Computed values

Calculations on a neutral vacancy on the Sn sublattice in SnZn₂As₃ (Cc, monoclinic) (36 atoms per supercell) with SOGGA11 yield a density of states within about 0.4 eV of the Fermi energy of 0.325 states/eV per atom.
Calculations on Br substituting for I (site 3 of 3) in LuSbI6 (C2) (1 in 24) with HSE06+SOC yield a calculated widest band gap in the vicinity of the Fermi level of 2.684 eV and a calculated energy of the lowest unoccupied state relative to the highest occupied state of 2.684 eV.
Calculations on the neutral Al self-interstitial in Al₄Ga₃P₇ (R3, rhombohedral) (28-atom supercell, referenced to the pure elements) with DFT (LDA) (remark: doubtful: it includes the strain energy of another functional's geometry) yield an E_form of 3.48 eV.
With DFT-PBEsol, we obtain for Pt₂La₂Ca (P4/mbm, tetragonal) a volume of 25.5 Å³ per atom.
With DFT-HSE06, we obtain for a (110)-oriented slab of Mo₃TaTi₂ (thickness of about 9 Å, with substitution of the outermost Ti by W) a calculated energy band gap of 0.00 eV.
With PBEsol+SOC, we obtain for ZrVSi2O7 (C2) a max. atomic spin moment ms of 2.547 μB and a largest absolute orbital contribution to an atom's magnetic moment of 0.047 μB.
Calculations on Ge substituting for Al (14-fold site) in V2Al3 (C2/m) (16.7% Ge) with DFT (LDA) (remark: doubtful: the average over energy may be far from the value at the Fermi level itself, and can even change the other way) yield a density of states within about 0.4 eV of the Fermi energy of 0.531 states/eV per atom.
With BEEF-vdW, we obtain for GaCuPdIr(110) (F4̄3m, cubic) (t_film = 8.4 Å) an E_vac − EF of 5.13 eV.
Calculations on Rh at the Mg position (4-fold site) in Nb₆Mg₃O₁₁ (P3̄m1, trigonal) (1 out of 6) with DFT-PBEsol (remark: doubtful) yield a max. atomic spin moment ms of 1.397 μB.
Calculations on RuSr₂LiO₆(100) (I4/m, tetragonal) (t_film = 5.4 Å) with DFT-r2SCAN yield a max. atomic spin moment ms of 0.942 μB.
With r2SCAN+SOC, we obtain for Li at the Zn position in Zn₄Cu₄Hf (I4/mmm, tetragonal) (1 out of 12) (remark: doubtful: it includes the strain energy of another functional's geometry) a ΔE_sub of -0.13 eV.
With MACE-MPA-0 (machine-learned potential), we obtain for the (110) surface of ScNbO4 (C2/m) (11.1 Å film) a surface energy σ of 0.66 J/m2.